Simulation summary

U2Mn (space group P6/mmm)
functional: DFT (PBEsol)
mean atomic volume: 15.9 Å³ per atom